Compound  System  Theory  Remark  Result
near-interfacial V_O in an amorphous Al2O3/In3GaZn2O8 bilayer, both layers amorphous  3.2 Å into the amorphous Al2O3 from interface 1, at a site bonded to 3 Al  hybrid DFT (HSE06)  one site in one model; one charge is only metastable; this method missed its lab check; includes rebonding  vertical level above valence band of amorphous In3GaZn2O8 (charge 0 to +1) 0.93 eV; relaxation energy after the vertical transition (charge 0 to +1) 1.76 eV; mass-weighted displacement ΔQ between the charge states (+1/0) 4.6 amu^½ Å
interstitial O near the interface of amorphous HfO2 on amorphous In3GaZn2O8  0.9 Å into the amorphous HfO2 from interface 1, bonded to 2 Hf + 1 O at charge +1, bonded to 1 Hf + 1 In + 1 Zn at charge -2  hybrid DFT (HSE06)  one site in one model; a metastable level; this method missed its lab check; includes rebonding  vertical level above valence band of amorphous In3GaZn2O8 (charge -1 to -2) 2.82 eV; relaxation energy after the vertical transition (charge -1 to -2) 1.61 eV; vertical level above valence band of amorphous In3GaZn2O8 (charge -2 to -1) -0.05 eV; relaxation energy after the vertical transition (charge -2 to -1) 1.26 eV; mass-weighted displacement ΔQ between the charge states (-1/-2) 5.8 amu^½ Å